Task: estimate the DFT-r2SCAN result for CrScC₂ (No. 194).
Answer: magnetic moment 0.0 μB per atom

Q: What does r2SCAN+rVV10 give for IrLa₃Sb (No. 62)?
A: The resistivity times mean free path along worst axis is 54.6 ×10⁻¹⁶ Ω m².

Q: What does r2SCAN+rVV10 give for PdHgCs₂Cl₆ (No. 139)?
A: The formation energy is -1.5 eV per atom.

Q: What does r2SCAN+U give for Cs2KNiF6 (I4/mmm)?
A: The energy above hull is 0.0 meV/atom and the density is 4.47 g/cm³.

Q: What does DFT-r2SCAN give for RhTi₆Se₂ (No. 189)?
A: The resistivity times mean free path along worst axis is 40.7 ×10⁻¹⁶ Ω m².

Task: estimate the DFT-r2SCAN result for Ir₂ScSi₂ (No. 139).
Answer: states at the Fermi level 0.38 per eV per atom

Q: What does DFT-r2SCAN give for SnAu₂Sb (No. 123)?
A: The mean Bader charge (Au) is -0.67 e, the mean Bader charge (Sn) is 0.78 e and the mean Bader charge (Sb) is 0.56 e.

Q: What does r2SCAN+rVV10 give for SnCu₂Cs₃Br₉ (No. 164)?
A: The states at the Fermi level is 0.27 per eV per atom.

Q: What does DFT-r2SCAN give for InIr₂RhB (No. 123)?
A: The absorption of a small sphere in water (400 to 700 nm) is 13 μm²/μm³ and the absorption of a small sphere in water (700 to 1350 nm) is 3.6 μm²/μm³.

Q: What does r2SCAN+U give for KZnCrF6 (P-31c)?
A: The mean spins with what they induce (Cr) is 3 μB.

Task: estimate the DFT-r2SCAN result for Ga₄CuCo₃ (No. 123).
Answer: electrons per atom (filled shells, Co 3d) 8.0, band centre from the Fermi level (filled shells, Co 3d) -1.79 eV, electrons per atom (filled shells, Cu 3d) 9.7, band centre from the Fermi level (filled shells, Cu 3d) -3.91 eV, electrons per atom (filled shells, Ga 4s) 1.1 and band centre from the Fermi level (filled shells, Ga 4s) -7.78 eV

Q: What does r2SCAN+U give for MnNaK₂F₆ (No. 139)?
A: The nearest neighbours (Mn–F) is 1.86 Å, the nearest neighbours (Na–F) is 2.21 Å and the nearest neighbours (K–F) is 2.88 Å.